DFT results

Calculations on the H interstitial next to a Ti vacancy defect in titanium disilicide [Fddd, #70] (axes labelled so that c > b > a) with LAK + defect scattering theory (remark: not checked against measurements) yield an orientationally averaged specific residual resistivity (dilute limit) of 29.5 μΩ cm per at.%.

Calculations on the N interstitial next to an Al vacancy defect in Al8Mo3 [C2/m, #12] (Al(4i) vacancy, first neighbor Mo at 2.55 Å, β = 101°) with LAK + defect scattering theory (remark: not checked against measurements; only the initial slope, as a whole at.% may add far less) yield an orientationally averaged specific residual resistivity (dilute limit) of 147 μΩ cm per at.%.

Calculations on the Ti interstitial next to a Ni vacancy defect in Ni2Al3 [P-3m1, #164] (in a hole beside the vacant site) with r²SCAN + defect scattering theory (remark: not checked against measurements) yield an orientationally averaged specific residual resistivity (dilute limit) of 37.0 μΩ cm per at.%, a dρ_0,a/dc (c → 0) of 29.3 μΩ cm per at.% and a specific residual resistivity along the c axis (dilute limit) of 52.4 μΩ cm per at.%.

With r²SCAN + defect scattering theory, we obtain for an added Ta atom in Ta2Si [I4/mcm] (having taken the site of one Si, which it pushed off) (remark: not checked against measurements; less reliable, as a host atom has left its site; spin-orbit coupling would change it) an orientationally averaged specific residual resistivity (dilute limit) of 78.8 μΩ cm per at.%, a dρ_0,a/dc (c → 0) of 89.8 μΩ cm per at.% and a specific residual resistivity along the c axis (dilute limit) of 56.9 μΩ cm per at.%.